Formula	Symmetry	Functional	Width of the energy range where the principal components of Re ε differ in sign [eV]	Average interband dielectric loss factor ε″ over the 800–2500 nm band
tetragonal Rh-In compound Rh5In7	I4mm	DFT-r2SCAN	0.00	46
tetragonal lithium iridium gallium silicide (Li4Ir2GaSi)	P-4m2	DFT-r2SCAN	0.00	31
orthorhombic Ca-Zn-In compound Ca3Zn3In8	Immm	DFT-r2SCAN	0.00	56
tetragonal Y-Sc-Ru-In compound YScRuIn	P4mm	DFT-r2SCAN	0.00	24
tetragonal Mg-Pt compound MgPt3	I4/mmm	DFT-r2SCAN	0.00	56
tetragonal Hf-Rh-Cu compound Hf4Rh3Cu	I4/mmm	DFT-r2SCAN	0.00	45
tetragonal Ni6GeAs	P4/mmm	DFT-r2SCAN	0.00	44
orthorhombic Ir-In compound IrIn5	Pmma	DFT-r2SCAN	0.00	44
tetragonal Rh-Ir-Pt compound Rh5Ir2Pt	I4/mmm	DFT-r2SCAN	0.00	77
monoclinic La-Pt-Al compound LaPtAl11	C2/m	DFT-r2SCAN	0.00	85
tetragonal magnesium rhodium gallium phosphide (Mg2Rh5GaP2)	P4/mbm	DFT-r2SCAN	0.00	33
tetragonal nickel indium selenide (Ni5InSe)	P4/mmm	DFT-r2SCAN	0.00	52
rhombohedral Y2AsSe	R-3m	DFT-r2SCAN	0.00	2.6
Cs2HgI	Cmcm	r2SCAN+rVV10	1.04	2.1
rhombohedral Y-Sc-Rh compound YSc2Rh9	R-3m	DFT-r2SCAN	0.00	64
trigonal iron cobalt germanide (Fe2Co3Ge)	P-3m1	DFT-r2SCAN	0.00	15